Computed values

CoPtPdNi (space group P2/m) / MACE-MPA-0 (machine-learned potential) (remark: without LO-TO splitting) / highest Γ-point phonon frequency 238 cm⁻¹
Ir4AgCu (space group Amm2) / PET-OMat-S (machine-learned potential) / bulk modulus B0 234 GPa
Cs2AgBiCl6 double perovskite (space group Fm-3m) / evGW0@r2SCAN / calculated band gap 3.35 eV [experimental value: band gap = 2.77 eV (double perovskite)]
NbW7 (space group P4/mmm), at 4 GPa / HISS+SOC / calculated band gap 0.00 eV
Ta2Mo8AlNi (space group P-1) / PBEsol / bulk modulus B0 236 GPa
Hg2SiSe4 (space group I-42m) / HSE06 / calculated band gap 1.61 eV
BiSbS3 (space group C2/m) / MACE-MPA-0 (machine-learned potential) (remark: doubtful: it includes the strain energy of another functional's geometry) / ΔEf -0.25 eV/atom
Rb2MgIBr3 (space group Immm) / HSE06 / longest I–neighbour distance in the first coordination sphere 2.894 Å
Mg2CuAl (space group P6_3/mmc) / SevenNet-l3i5 (machine-learned potential) / ΔEf -0.09 eV/atom
Cr2OTeBr2 (space group Pmmn), at 1 GPa / r2SCAN+rVV10 / V/N 21.4 A^3/atom
Nb2V2B3 (space group C2/m) / SCAN+rVV10 (remark: doubtful: it includes the strain energy of another functional's geometry) / ΔEf -0.41 eV/atom
SnAs4Se7 (space group P-3m1), -1.2% uniaxial strain along [11-20] / rev-vdW-DF2 / V/N 23.5 A^3/atom